Calculated properties

Task: estimate the PBEsol on r2SCAN geometries result for Ca on Ta's site in Ta4N5 [I4/m] (rich limits set by the pure elements or spontaneous vacancies, ignoring other compounds) (remark: not checked against measurements).
Answer: solution energy of Ca under Ta-rich conditions, relative to bulk Ca 0.96 eV and solution energy of Ca under N-rich conditions, relative to bulk Ca -1.88 eV